Computed values

According to r2SCAN meta-GGA, Cu5 F14 Sr2 [C2/c, monoclinic] has a formation enthalpy of -2.5 eV atom⁻¹. According to r2SCAN meta-GGA, Ce3 Na4 Nd1 S8 [R-3m, rhombohedral] has a formation enthalpy of -2.1 eV atom⁻¹. At the r2SCAN+rVV10 level, Br6 Gd1 Li1 Na2 [R3, rhombohedral] shows a formation enthalpy of -1.9 eV atom⁻¹. According to r2SCAN meta-GGA, Co1 Fe2 In1 N1 [P4/mmm, tetragonal] has a formation enthalpy of 0.0 eV atom⁻¹. At the r2SCAN meta-GGA level, Ba4 Ga1 O1 [P21/m, monoclinic] shows a formation enthalpy of -1.1 eV atom⁻¹. According to r2SCAN meta-GGA, As2 O9 Rb2 W1 [P-1, triclinic] has a formation enthalpy of -1.9 eV atom⁻¹. According to r2SCAN meta-GGA, Na3Mn2PuS6 [C2/m] has a formation enthalpy of -1.4 eV atom⁻¹. At the r2SCAN meta-GGA level, Pb2CdNpO6 [P21/c] shows a formation enthalpy of -2.0 eV atom⁻¹.